Simulation summary

NaNbSe₂ (P6̄m2)
functional: hybrid DFT (HSE06)
calculated smallest valence-to-conduction band gap at the same k-point: 1.595 eV
reciprocal of the direction-averaged inverse hole effective mass: 0.668 m0

MgCuAlTe₃ (Cm)
functional: DFT (r2SCAN)
formation energy per atom: -0.6 eV atom⁻¹

CuAsSeTe (R3̄m)
functional: HSE06+D3(BJ)
calculated smallest valence-to-conduction band gap at the same k-point: 0.894 eV

HfGeO₄ (I4̄m2)
functional: M08-HX
calculated smallest valence-to-conduction band gap at the same k-point: 8.931 eV

Rh2Pt2Cu3 (C2/m)
functional: DFT (PBEsol)
lowest Γ-point phonon frequency excluding acoustic modes (imaginary reported as negative): 108.4 cm^-1

Zn₂Sb₂O₇ (C2/m)
functional: revTPSS
calculated smallest valence-to-conduction band gap at the same k-point: 2.078 eV

Ga5NPAs3 (P1), P1 order with 40% unlike pairs
functional: DFT (PBEsol)
remark: doubtful: it relaxed to a cell whose proportions differ from the given one's by over 8%
calculated band-gap energy: 0.0 eV

Ce₄Pt₃Au (Pmm2)
functional: PET-OMat-S (machine-learned potential)
lowest Γ-point phonon frequency excluding acoustic modes (imaginary reported as negative): 35.65 cm^-1

Mg₃SnSe₂Te₂ (R3m), (112̄0) in-plane biaxial strain of -2.4%
functional: r2SCAN+rVV10
calculated band-gap energy: 0.4 eV

Ba₂GaVO₆ (Fm3̄m)
functional: hybrid DFT (HSE06)
formation energy per atom: -2.6 eV atom⁻¹

SnZnSSe (P3m1), (0001)-plane biaxial strain: +3%, cell clamped out of plane
functional: r2SCAN+rVV10
average nearest-neighbor distance ⟨d_NN⟩: 2.520 Å
min. Se–1NN distance: 2.731 Å
maximum distance from Se to its first-shell neighbors: 2.733 Å

TiBi (P6₃/mmc), starting model isostructural with NiAs
functional: DFT (PBEsol)
mean atomic volume: 23 A^3/atom

Rb₂SnCl₆ (Fm3̄m), lattice fixed to that of K₂SnCl₆
functional: WC
conduction-band effective mass: 0.40 m0

Au₃Sn (Fm3̄m)
functional: DFT (PBEsol)
formation energy per atom: 0.0 eV atom⁻¹

B2 TiRu
functional: DFT (r2SCAN)
B_0: 230 GPa

AuAgCl6 (P312)
functional: DFT (PBEsol)
mean atomic volume: 23 A^3/atom